DFT results

[PBEsol] nickel oxide (NiO) (space group R3̄m, rhombohedral), uniaxial strain ε = +1.5% along [11̄00]: average strain perpendicular to the loading direction = -0.563 %
[r²SCAN] gallium cobalt fluoride (GaCoF₆) (space group R3̄, rhombohedral), uniaxial strain ε = +0.75% along [0001]: average strain perpendicular to the loading direction = -0.390 %
[r²SCAN] intermetallic CaAu₂Sn₇ (space group I4/mmm, tetragonal), uniaxial strain ε = +1.5% along [001]: average strain perpendicular to the loading direction = -0.543 %
[r²SCAN] MgZn4Se2Te3 (space group R3m), -2% uniaxial strain along [11-20]: average strain perpendicular to the loading direction = 0.553 %
[HSE06] cesium beryllium arsenide (CsBe₄As₃) (space group P4/mmm, tetragonal), uniaxial strain ε = +1.5% along [001]: average strain perpendicular to the loading direction = -0.208 %
[HSE06] In4Ga3AlAs8 (space group P-4m2), -3% uniaxial strain along [110]: average strain perpendicular to the loading direction = 0.952 %
[r²SCAN] hexagonal La₂O₂S, uniaxial strain ε = -1% along [11̄00]: average strain perpendicular to the loading direction = 0.315 %
[r²SCAN] hexagonal Ti₃Sn, uniaxial strain ε = -0.75% along [0001]: average strain perpendicular to the loading direction = 0.189 %
[HSE06] lead tin selenide (Pb₅SnSe₆) (space group P3̄m1, trigonal), uniaxial strain ε = +3% along [0001]: average strain perpendicular to the loading direction = -0.972 %
[PBEsol] intermetallic MnIrCoAl (space group P4/nmm, tetragonal), uniaxial strain ε = +0.8% along [001]: average strain perpendicular to the loading direction = -0.289 %
[PBEsol] Fe6 Ge4 Si2 Ti1 (space group P6/mmm, hexagonal), uniaxial strain ε = -1.5% along [11̄00] (remark: doubtful): average strain perpendicular to the loading direction = 0.391 %
[r²SCAN] intermetallic Zr₃Pd₅ (space group P4/mmm, tetragonal), uniaxial strain ε = +1.5% along [110]: average strain perpendicular to the loading direction = -0.387 %
[r²SCAN] Ge12 Pb1 Sn3 (space group P3m1, trigonal), uniaxial strain ε = +1% along [112̄0]: average strain perpendicular to the loading direction = -0.226 %
[HSE06] Br1 Cs1 F6 (space group R3̄m, rhombohedral), uniaxial strain ε = +3% along [0001]: average strain perpendicular to the loading direction = -0.831 %
[HSE06] H2 La2 S1 Te1 (space group P3̄m1, trigonal), uniaxial strain ε = +3% along [11̄00]: average strain perpendicular to the loading direction = -0.651 %
[PBEsol] intermetallic Fe₂Co₃ (space group P3m1, trigonal), uniaxial strain ε = -2% along [0001]: average strain perpendicular to the loading direction = 0.508 %